Computed values

Within r2SCAN meta-GGA, Ca2Ag5Zn5 [Pmmm] is found to have an average Bader volume per Ca atom of 14.6 Å^3, an average Bader volume per Ag atom of 21.5 Å^3 and an average Bader volume per Zn atom of 17.8 Å^3.
Cr2ZrTe4 [C2/m] was studied in r2SCAN+rVV10, where its average Bader volume per Cr atom equals 12.9 Å^3, its average Bader volume per Zr atom equals 15.8 Å^3 and its average Bader volume per Te atom equals 35.6 Å^3.
Ti5Pd3 [P4/mmm] was studied in r2SCAN meta-GGA, where its average Bader volume per Ti atom equals 12.4 Å^3 and its average Bader volume per Pd atom equals 20.8 Å^3.
Ru5Rh4 [I4/mmm] was studied in r2SCAN meta-GGA, where its average Bader volume per Ru atom equals 13.4 Å^3 and its average Bader volume per Rh atom equals 13.9 Å^3.
Mn2Pd7Au3 [Fmmm] was studied in r2SCAN meta-GGA, where its average Bader volume per Mn atom equals 10.9 Å^3, its average Bader volume per Pd atom equals 15.8 Å^3 and its average Bader volume per Au atom equals 18.1 Å^3.
Sc3Zr3PdTe2 [P-62m] was studied in r2SCAN meta-GGA, where its average Bader volume per Sc atom equals 13.6 Å^3, its average Bader volume per Zr atom equals 20.7 Å^3, its average Bader volume per Pd atom equals 28.8 Å^3 and its average Bader volume per Te atom equals 34.2 Å^3.
LaRuIr2Al4 [R-3m] was studied in r2SCAN meta-GGA, where its average Bader volume per La atom equals 23.8 Å^3, its average Bader volume per Ru atom equals 20.9 Å^3, its average Bader volume per Ir atom equals 31.7 Å^3 and its average Bader volume per Al atom equals 7.7 Å^3.
Within r2SCAN+rVV10, C16H19CrS2 [P-1] is found to have an average Bader volume per Cr atom of 10.4 Å^3, an average Bader volume per C atom of 10.0 Å^3, an average Bader volume per H atom of 6.6 Å^3 and an average Bader volume per S atom of 26.4 Å^3.
Within r2SCAN meta-GGA, Sc3Au [Immm] is found to have an average Bader volume per Sc atom of 15.3 Å^3 and an average Bader volume per Au atom of 35.6 Å^3.
LaNiGa [C2/m] was studied in r2SCAN meta-GGA, where its average Bader volume per La atom equals 23.1 Å^3, its average Bader volume per Ni atom equals 16.8 Å^3 and its average Bader volume per Ga atom equals 21.8 Å^3.
Within r2SCAN+rVV10, C20H28Na2O26Zn [C2/m] is found to have an average Bader volume per Na atom of 8.7 Å^3, an average Bader volume per Zn atom of 8.8 Å^3, an average Bader volume per H atom of 2.2 Å^3, an average Bader volume per C atom of 7.6 Å^3 and an average Bader volume per O atom of 17.5 Å^3.
Within r2SCAN meta-GGA, Sc9HfIn2 [P4/mmm] is found to have an average Bader volume per Sc atom of 17.0 Å^3, an average Bader volume per Hf atom of 45.4 Å^3 and an average Bader volume per In atom of 40.5 Å^3.
Within r2SCAN meta-GGA, β-BeCl2 is found to have an average Bader volume per Be atom of 1.8 Å^3 and an average Bader volume per Cl atom of 32.0 Å^3.
Within r2SCAN meta-GGA, Sr3Pd2Zn9 [Immm] is found to have an average Bader volume per Sr atom of 18.6 Å^3, an average Bader volume per Pd atom of 22.2 Å^3 and an average Bader volume per Zn atom of 19.5 Å^3.
Sr2MgIn12 [P4/nbm] was studied in r2SCAN meta-GGA, where its average Bader volume per Sr atom equals 22.6 Å^3, its average Bader volume per Mg atom equals 7.2 Å^3 and its average Bader volume per In atom equals 31.0 Å^3.
Sc3RhGaAl2Sn2 [Amm2] was studied in r2SCAN meta-GGA, where its average Bader volume per Sc atom equals 12.2 Å^3, its average Bader volume per Rh atom equals 29.8 Å^3, its average Bader volume per Ga atom equals 18.8 Å^3, its average Bader volume per Al atom equals 10.8 Å^3 and its average Bader volume per Sn atom equals 33.8 Å^3.
Within r2SCAN meta-GGA, FeRh3Al4 [P4/mmm] is found to have an average Bader volume per Fe atom of 18.0 Å^3, an average Bader volume per Rh atom of 21.3 Å^3 and an average Bader volume per Al atom of 5.4 Å^3.
Within r2SCAN meta-GGA, Pd15Cu4In [P4/mmm] is found to have an average Bader volume per Pd atom of 15.4 Å^3, an average Bader volume per Cu atom of 11.2 Å^3 and an average Bader volume per In atom of 14.2 Å^3.
RbBiGeSe3 [P2_1/m] was studied in r2SCAN+rVV10, where its average Bader volume per Rb atom equals 28.2 Å^3, its average Bader volume per Bi atom equals 22.9 Å^3, its average Bader volume per Ge atom equals 19.5 Å^3 and its average Bader volume per Se atom equals 36.6 Å^3.
Within r2SCAN meta-GGA, ordered Mg4In0.5Ga2.5 [I-4] is found to have an average Bader volume per Mg atom of 7.8 Å^3, an average Bader volume per In atom of 40.3 Å^3 and an average Bader volume per Ga atom of 37.8 Å^3.
Within r2SCAN+rVV10, Tl2ZnGeSe4 [I-42m] is found to have an average Bader volume per Tl atom of 26.8 Å^3, an average Bader volume per Zn atom of 14.5 Å^3, an average Bader volume per Ge atom of 15.3 Å^3 and an average Bader volume per Se atom of 30.8 Å^3.
Within r2SCAN+rVV10, Mn(C3H6O)2(SCN)2 [P-1] is found to have an average Bader volume per N atom of 18.3 Å^3, an average Bader volume per H atom of 6.4 Å^3, an average Bader volume per Mn atom of 10.6 Å^3, an average Bader volume per C atom of 9.6 Å^3, an average Bader volume per O atom of 16.3 Å^3 and an average Bader volume per S atom of 30.5 Å^3.
Within r2SCAN meta-GGA, K2NaBO3 [C2] is found to have an average Bader volume per K atom of 20.1 Å^3, an average Bader volume per Na atom of 8.8 Å^3, an average Bader volume per B atom of 1.8 Å^3 and an average Bader volume per O atom of 19.0 Å^3.
Ca2LaSc [P4mm] was studied in r2SCAN meta-GGA, where its average Bader volume per Ca atom equals 25.5 Å^3, its average Bader volume per La atom equals 47.8 Å^3 and its average Bader volume per Sc atom equals 47.4 Å^3.